Simulation summary

TiSiO4 in Cmmm, -2.25% equibiaxial strain in (010); DFT (PBEsol); strain energy per atom: 24.49 meV per atom; average of the two in-plane principal stresses (tension taken as positive): -19.52 GPa
InGa2AlP4 in Cm, +4.5% shear deformation between [010] and [001]; PET-MAD-S 1.6+D3(BJ) (machine-learned potential); strain energy per atom: 5.911 meV per atom; shear stress: 1.974 GPa
α-V2O5, -1.5% equibiaxial strain in (100); SevenNet-0 (machine-learned potential) (remark: doubtful: it relaxed to a cell whose proportions differ from the given one's by over 8%); strain energy per atom: 1.199 meV per atom; average of the two in-plane principal stresses (tension taken as positive): -0.910 GPa
CaI2 in Pnnm, +1.6% uniaxial strain along [010]; DFT (r2SCAN); strain energy per atom: 0.610 meV per atom; σ (uniaxial, tension positive): 0.295 GPa
ordered Sn0.375Si0.125Ge0.5 in P-43m, -1.2% equibiaxial strain in (001); MACE-MPA-0 (machine-learned potential); strain energy per atom: 1.494 meV per atom; average of the two in-plane principal stresses (tension taken as positive): -0.754 GPa
Mn7FeNi8 in Fmmm, -0.5% axial strain in the [100] direction; PET-OMat-S (machine-learned potential) (remark: doubtful: it relaxed to a cell whose proportions differ from the given one's by over 8%); strain energy per atom: 0.039 meV per atom; σ (uniaxial, tension positive): -0.188 GPa
LiBeAs in P4/nmm, +2.25% (110) biaxial strain, out-of-plane dimension fixed; DFT (PBE); strain energy per atom: 4.718 meV per atom; average of the two in-plane principal stresses (tension taken as positive): 2.264 GPa
WRu3O8 in P2/m, +1.5% equibiaxial strain in (001); PET-MAD-S 1.6 (machine-learned potential); strain energy per atom: 2.959 meV per atom; average of the two in-plane principal stresses (tension taken as positive): 3.079 GPa